Simulation summary

According to DFT (r2SCAN), the (100) surface of BaRhGe3 in I4mm (6.8 Å film) has a surface energy per unit area of 0.82 J m-2.

At the MACE-MPA-0 (machine-learned potential) level, ordered Mg₀.₅Cd₀.₂₅Zn₀.₂₅O (112̄0) in P3m1, #156 (6.7-Å-thick slab) shows a surface energy per unit area of 0.96 J m-2.

According to HISS, BaZn₂InSn (100) in P4/nmm, #129 (9.3-Å-thick slab) (remark: doubtful: it includes the strain energy of another functional's geometry) has a surface energy per unit area of 0.73 J m-2.

At the WC level, the (100) facet of GeS₂ (germanium(IV) sulfide) in Fdd2, #43 (9.2-Å-thick slab) (remark: doubtful: it includes the strain energy of another functional's geometry) shows a surface energy per unit area of 0.40 J m-2.

According to DFT (LDA), Nb₂Si (101) in I4/mcm, #140 (5.9-Å-thick slab) (remark: doubtful: it includes the strain energy of another functional's geometry) has a surface energy per unit area of 2.70 J m-2.

At the BLYP level, the (001) surface of Hf2NiC in Cmcm (5.1 Å film) (remark: doubtful: it includes the strain energy of another functional's geometry) shows a surface energy per unit area of 2.25 J m-2.

At the DFT-PBEsol level, LiTl₂TiCl₆ (101̄0) in P3̄m1, #164 (11.9-Å-thick slab) shows a surface energy per unit area of 0.07 J m-2.

According to DFT (r2SCAN), Ni₆Zn₂C (111) in Fm3̄m, #225 (12.5-Å-thick slab) has a surface energy per unit area of 2.15 J m-2.

At the SevenNet-0 (machine-learned potential) level, Ir₂BiO₆ (112̄0) in P3̄1m, #162 (10.6-Å-thick slab) (remark: not the ground state) shows a surface energy per unit area of 0.89 J m-2.

At the DFT-PBEsol level, CoAuAgSn₂ (112̄0) in P3m1, #156 (8.7-Å-thick slab) (remark: doubtful: the cells may differ in a second way, such as a distortion that only some of them made, so their differences needn't come from the stated change) shows a surface energy per unit area of 0.71 J m-2.

At the PBEsol+SOC level, Fe₅PtPdNi₃ (110) in P4mm, #99 (3.7-Å-thick slab) shows a surface energy per unit area of 2.42 J m-2.

At the DFT (LDA) level, Mg₃Sc₄Al (110) in P4/mmm, #123 (12.3-Å-thick slab) (remark: doubtful: it includes the strain energy of another functional's geometry) shows a surface energy per unit area of 1.39 J m-2.

At the DFT-PBEsol level, Cu₂P (111) in Fm3̄m, #225 (6.2-Å-thick slab) shows a surface energy per unit area of 0.93 J m-2.

According to DFT-PBEsol, RbNbAsO₅Cl (100) in P4/nmm, #129 (13.4-Å-thick slab) has a surface energy per unit area of 0.40 J m-2.

At the hybrid DFT (HSE06) level, Li₃CuCl₄ (112̄0) in R3m, #160 (3.8-Å-thick slab) shows a surface energy per unit area of 0.16 J m-2.

According to HSEsol, Ta₃W₃Mo (112̄0) in R3m, #160 (11.3-Å-thick slab) (remark: doubtful: it includes the strain energy of another functional's geometry) has a surface energy per unit area of 3.38 J m-2.

According to PET-MAD-S 1.6 (machine-learned potential), L21 TiRu₂Si (110) (18.9-Å-thick slab) has a surface energy per unit area of 2.73 J m-2.

According to hybrid DFT (HSE06), UMoC₂ (100) in Pnma, #62 (11.2-Å-thick slab) (remark: doubtful: it includes the strain energy of another functional's geometry) has a surface energy per unit area of 3.63 J m-2.

According to hybrid DFT (HSE06), Ca₃RhSn₃ (110) in C2/m, #12 (8.4-Å-thick slab) (remark: doubtful: it includes the strain energy of another functional's geometry) has a surface energy per unit area of 0.84 J m-2.

At the MACE-MPA-0 (machine-learned potential) level, the (110) surface of MgSc2Fe in P4/mmm (11.0 Å film) shows a surface energy per unit area of 1.18 J m-2.

At the DFT-PBEsol level, TaNi₄Al₅ (110) in P4/mmm, #123 (6.0-Å-thick slab) shows a surface energy per unit area of 1.97 J m-2.

According to SevenNet-0 (machine-learned potential), RuFeP₄ (110) in P2/m, #10 (4.9-Å-thick slab) has a surface energy per unit area of 0.49 J m-2.

According to hybrid DFT (HSE06), Nb₅IrRh₄ (101) in P4/mmm, #123 (11.2-Å-thick slab) (remark: doubtful: it includes the strain energy of another functional's geometry) has a surface energy per unit area of 2.61 J m-2.

At the HISS level, the (001) surface of Sc2ZnN in Cmcm (6.6 Å film) (remark: doubtful: it includes the strain energy of another functional's geometry) shows a surface energy per unit area of 1.48 J m-2.